Computed values

Crystal	Case	Method	Remark	log₁₀ of the forward rate constant kf (s⁻¹) at 200 °C	log₁₀ of the forward rate constant kf (s⁻¹) at 300 °C	log₁₀ of the forward rate constant kf (s⁻¹) at 400 °C
the reaction MoF5* → MoF4* + F* on Mo(110) precovered with 10.7 H per nm²	1.12 nm² cell	harmonic transition-state theory on RPBE//rev-vdW-DF2	an adsorbed state may be short-lived; may be too fast, as any rise to the separated fragments isn't counted	11.8	12.0	12.1